Computed values

formula & symmetry & system & theory & remark & defect formation enthalpy ΔH$_f$ [eV] \\
\hline
tetragonal PtNiAl$_2$ & I$\bar{4}$m2 & point defect V$_\text{Pt}^{0}$, 36-atom cell, μ$_i$ = μ$_i$(pure element) & HSE06 & doubtful: it includes the strain energy of another functional's geometry & 2.63 \\
Nb2Pt9Au & P4/mmm & neutral Nb vacancy, 24-atom cell, from the pure elements & HSE06 & doubtful: it includes the strain energy of another functional's geometry & 4.28 \\
cubic K$_2$NbSnO$_6$ & Fm$\bar{3}$m & point defect V$_\text{Sn}^{0}$, 40-atom cell, μ$_i$ = μ$_i$(pure element) & r2SCAN & - & 9.33 \\
tetragonal ZrWN & P4/nmm & point defect V$_\text{Zr}^{0}$, 24-atom cell, μ$_i$ = μ$_i$(pure element) & PBEsol & - & 2.47 \\